{"formula": "ordered MgIn4.5Ga0.5", "sg": "No. 123", "case": "Sn(In) defect (site 1 of 4), 11.1% Sn", "xc": "r²SCAN", "cell length a [angstrom]": 4.575, "length of lattice vector c [angstrom]": 13.98, "mean dopant-site bond length (CN = 12) [angstrom]": 3.270, "change in average atomic volume [%]": 0.629}
{"formula": "Ir3In7", "sg": "No. 229", "case": "Cu(Ir) defect, 1 in 12", "xc": "r²SCAN", "remark": "doubtful: the k-mesh, or the interpolation on it, may be too coarse", "cell length a [angstrom]": 9.447, "mean dopant-site bond length (CN = 9) [angstrom]": 2.795, "change in average atomic volume [%]": -0.560}
{"formula": "wurtzite-derived magnesium germanium nitride", "case": "Ru(Ge) defect, 1 in 8", "xc": "HSE", "cell length a [angstrom]": 5.531, "b-axis length [angstrom]": 6.614, "length of lattice vector c [angstrom]": 5.174, "mean dopant-site bond length (CN = 4) [angstrom]": 1.937, "change in average atomic volume [%]": 1.149}
{"formula": "LaPtAuAl2", "sg": "No. 129", "xc": "r²SCAN", "cell length a [angstrom]": 4.407, "length of lattice vector c [angstrom]": 10.40, "ρ_calc [g/cm³]": 9.616, "mean nearest-neighbour distance [angstrom]": 2.698, "minimum interatomic distance [angstrom]": 2.480}
{"formula": "PbCdS2", "sg": "No. 8", "case": "Bi(Pb) defect (site 2 of 3), 16.7% Bi", "xc": "r²SCAN", "cell length a [angstrom]": 21.12, "b-axis length [angstrom]": 4.014, "length of lattice vector c [angstrom]": 6.998, "mean dopant-site bond length (CN = 6) [angstrom]": 2.853, "change in average atomic volume [%]": -0.119}
{"formula": "Ti3Pd5", "sg": "No. 123", "case": "As(Ti) defect (next to 10 Pd and 4 Ti), 8.33% As", "xc": "r²SCAN", "cell length a [angstrom]": 3.270, "length of lattice vector c [angstrom]": 11.52, "mean dopant-site bond length (CN = 14) [angstrom]": 2.905, "change in average atomic volume [%]": -0.070}
{"formula": "RuPt9Pd2", "sg": "P4/mmm", "case": "Au substituting for Pt (site 1 of 4), 1 in 18", "xc": "r²SCAN", "cell length a [angstrom]": 3.911, "length of lattice vector c [angstrom]": 11.87, "mean dopant-site bond length (CN = 12) [angstrom]": 2.767, "change in average atomic volume [%]": 0.538}
{"formula": "InBiTe2", "sg": "No. 160", "xc": "HSE", "cell length a [angstrom]": 4.448, "length of lattice vector c [angstrom]": 24.62, "ρ_calc [g/cm³]": 6.837, "mean nearest-neighbour distance [angstrom]": 3.165, "minimum interatomic distance [angstrom]": 3.101}